First-principles data

With r2SCAN+rVV10, we obtain for C6H8BrNO in #14 a nitrogen 2p occupation number per atom of 3.9, a centre of gravity of the occupied N 2p states with respect to the top of the valence band of -8.14 eV, a bromine 4p occupation number per atom of 5.7 and a centre of gravity of the occupied Br 4p states with respect to the top of the valence band of -0.97 eV. With DFT-r2SCAN, we obtain for CaCu4P3 in #123 a density of states at the Fermi level of 0.27 per eV per atom. Calculations on Ba2CaRuO6 in #225 with DFT-r2SCAN yield a max. NQR freq. (O) of 0.685 MHz. Calculations on C18H16N2 in #14 with r2SCAN+rVV10 yield a formation energy per atom of -0.02 eV per atom.